Simulation summary

When interstitial O next to interstitial O in β-Ga2O3 [C2/m] (charge -1, spin 1/2, about Ci symmetry, nucleus: O with 1 O at 1.30 Å and 1 Ga at 1.97 Å, part of the defect and with the most spin, mean of 2 alike) is calculated with HSE06 (remark: this charge is never the stable one), the ¹⁷O A-tensor eigenvalue of smallest magnitude is 37.6 MHz, the ¹⁷O A-tensor eigenvalue of intermediate magnitude is 41.1 MHz, the ¹⁷O HFC principal value A_ii (greatest in magnitude) is -207 MHz and the core correction A_1c to the ¹⁷O Fermi-contact hyperfine coupling is 67.4 MHz. When perovskite SrTiO3 with 1 Ba for Sr in 4 formula units ((001) film clamped to the lattice of SrRuO3, space group Pm, pseudocubic axes a ≤ b, single domain at 0 K and fixed strain) is calculated with PBEsol (remark: the same calculation in r2SCAN+rVV10 missed its lab check; for one orientation of the dopants; seems to include a switch that may be irreversible; the cell is polar, so this may be a frozen ferroelectric's response; omits the quantum motion that keeps real SrTiO3 non-polar), the ΔD/(ε_0 ΔE) normal to the film between E = ±1 MV/cm is 322, the through-thickness polarization induced by a 1 MV/cm field (polarity with the weaker response) is 5.77 μC/cm² and the capacitive energy density at 1 MV/cm (E ⊥ film plane, stiffer bias direction) is 2.55 J/cm³. We ran LAK on r2SCAN geometries on an O atom (bonded to 2 In and 1 Zn; 3.56 Å from the defect) at an O vacancy holding two H (charge +2; as one H on metal and a hydroxyl; the missing O was bonded to 2 In and 2 Zn; nearest metals In at 2.2 Å, In at 2.6 Å, Zn at 2.7 Å, Zn at 3.0 Å and In at 3.8 Å) in non-crystalline In–Ga–Zn oxide with [In]:[Ga]:[Zn] = 2:1:2 (remark: such values missed their lab check; a learned potential made the glass; the structure isn't a minimum in HSE06) and found that its ¹⁷O C_Q is 5.37 MHz. We ran ωB97M-V//ωB97X-D3(BJ) on the gas-phase ion-pair formation e⁻ + SiBr(OMe)2 → Si(OMe)2⁺ + Br⁻ + e⁻ (remark: not checked against measurements) and found that its thermodynamic threshold energy at 0 K is 7.22 eV.